1. CH3NC(CH3)NCH2 adsorbed on the Al/Ru-terminated RuAl(110) surface: RPBE//rev-vdW-DF2 (remark: the same calculation in rev-vdW-DF2 missed its lab check on binding energies) Gibbs adsorption energy within the harmonic approximation at 200 °C and 10 Pa -0.08 eV, Gibbs adsorption energy within the harmonic approximation at 300 °C and 10 Pa 0.22 eV, Gibbs adsorption energy within the harmonic approximation at 400 °C and 10 Pa 0.52 eV